{"formula": "YZrRh", "sg": "Pnma", "xc": "r²SCAN", "wavelength of the dip in reflectivity [nm]": 520, "reflectance at the local minimum of the reflection spectrum [%]": 42}
{"formula": "Na2RhCuH6", "sg": "P-3m1", "xc": "r²SCAN", "VB1–VB2 splitting [eV]": 0.00}
{"formula": "aluminum orthotantalate", "sg": "P21/c", "xc": "r²SCAN", "band gap pressure coefficient [meV/GPa]": 2.5, "calculated band gap volume deformation potential [eV]": -0.59, "calculated hydrostatic deformation potential of the lowest direct gap (dE/d ln V) [eV]": -0.59, "B [GPa]": 232}
{"formula": "Cu2HgSiTe3S", "sg": "Cm", "xc": "HSE06", "calculated Eg^dir [eV]": 0.91, "bandgap calculated with spin–orbit coupling (SOC) [eV]": 0.68, "calculated lowest direct bandgap including spin-orbit interaction [eV]": 0.80}
{"formula": "Pu2I2Cl3", "sg": "C2/m", "xc": "r2SCAN+rVV10", "E above hull [meV per atom]": 0.0, "cohesive energy of the solid [eV atom⁻¹]": 4.13, "mass density [g/cc]": 7.20, "formation energy per atom including spin-orbit coupling [eV atom⁻¹]": -2.019}
{"formula": "K2Zn3(SeO3)4", "sg": "C2/c", "xc": "r²SCAN", "mh* (8° from a) [m₀]": 4.6, "mh* (∥ b) [m₀]": 13, "hole effective mass at 8° from the normal to the ab plane [m₀]": 16}
{"formula": "MnHCl4", "sg": "C2/c", "xc": "r2SCAN+U+rVV10", "conduction-band effective mass along the [101] axis [m₀]": 1.1, "electron effective mass at 4° from [10−1] [m₀]": 12}
{"formula": "Li2CaCeTe4", "sg": "P2/m", "xc": "r2SCAN+rVV10", "average volume per atom [Å³ per atom]": 29.2}
{"formula": "Ca2LaCu2Al7", "sg": "R-3m", "xc": "r²SCAN", "ε2^inter(3 eV)": 14, "ε2^inter(5 eV)": 6.3}
{"formula": "NiPt2Ag", "sg": "R-3m", "xc": "r²SCAN", "Ni-3d N(EF) per eV per Ni atom": 0.87, "Pt-5d N(EF) per eV per Pt atom": 0.64, "Ag-4d N(EF) per eV per Ag atom": 0.061}
{"formula": "Na3Nd2DyTe6", "sg": "C2/m", "xc": "r2SCAN+rVV10", "VB1–VB2 splitting [eV]": 0.00}
{"formula": "V4O5F7", "sg": "P1", "xc": "HSE06", "calculated bandgap energy [eV]": 2.68}
{"formula": "NaTm(SO4)2", "sg": "P21/m", "xc": "r²SCAN", "conduction-band effective mass [m₀]": 2.30}
{"formula": "Cs3VO2(SO4)2", "sg": "P2/c", "xc": "r²SCAN", "number of electrons in occupied 2p states per O atom": 4.9, "centroid of the occupied O 2p PDOS (E_VBM = 0) [eV]": -2.54}
{"formula": "aminosuccinic acid", "sg": "C2/c", "xc": "r2SCAN+rVV10", "electron mass 3° off the c-axis [m₀]": 1.9, "b-axis electron effective mass [m₀]": 2.8, "conduction-band effective mass 3° off the bc-plane normal [m₀]": 37}
{"formula": "low-temperature clinopyroxene LiVSi2O6", "xc": "r2SCAN+U", "K/μ": 1.36, "P-wave velocity VP [km/s]": 7.75, "shear-wave speed cs [km/s]": 4.72, "mean sound velocity vm [km/s]": 5.22, "Debye temperature [K]": 714, "κL,min [W m⁻¹ K⁻¹]": 2.0}
{"formula": "WNi5Rh6", "sg": "C2/m", "xc": "r²SCAN", "principal EFG component Vzz at the W site [×10²¹ V/m²]": -1.46, "tungsten electric field gradient (EFG) asymmetry parameter": 0.13}
{"formula": "HfVBr6", "sg": "P-31m", "xc": "r2SCAN+U+rVV10", "E above hull [meV per atom]": 14, "mass density [g/cc]": 4.90, "formation energy per atom including spin-orbit coupling [eV atom⁻¹]": -1.417}
{"formula": "CaGaSbO5", "sg": "C2/c", "xc": "r²SCAN", "average partial charge on calcium by Bader partitioning [e]": 1.65, "average partial charge on gallium by Bader partitioning [e]": 1.95, "average partial charge on antimony by Bader partitioning [e]": 3.13, "average partial charge on oxygen by Bader partitioning [e]": -1.34}
{"formula": "MgNiCuIn", "sg": "F-43m", "xc": "r²SCAN", "perceptual lightness L*": 75, "a* (CIELAB colour)": -7, "CIE b*": -16, "C*ab": 17}
{"formula": "CaRh6Si3As", "sg": "P-6m2", "xc": "r²SCAN", "reflectivity at 450 nm [%]": 45, "reflectivity at 550 nm [%]": 53, "reflectivity at 633 nm [%]": 53, "reflectivity at 650 nm [%]": 52}
{"formula": "Na2ZnRhF7", "sg": "Imma", "xc": "r²SCAN", "n-type DOS effective mass [m₀]": 4.8, "NC (300 K) [cm⁻³]": 2.6e+20, "energy of the next conduction band above the lowest one [eV]": 0.11, "hole eff. mass [m₀]": 13, "density-of-states mass md* for holes [m₀]": 9.9, "valence-band effective DOS at 300 K [cm⁻³]": 7.8e+20}
{"formula": "NiVO(PO4)2", "sg": "Pnma", "xc": "r2SCAN+U", "highest spin moment in any atom-centred sphere [μB]": 1.74, "avg. spin splitting (VBM − 1 eV to VBM) [eV]": 0.007, "average spin splitting in the lowest 1 eV of unoccupied states [eV]": 0.002, "altermagnetic stabilisation energy, min E_other − min EAM [meV per magnetic atom]": 0.4}
{"formula": "MgNi6Al3", "sg": "P21/m", "xc": "r²SCAN", "shear modulus of elasticity [GPa]": 65.3, "Young's modulus [GPa]": 172, "Poisson's ratio σ": 0.32, "mass density [g/cc]": 6.45, "B [GPa]": 160, "elastic anisotropy index Aᵁ": 3.3}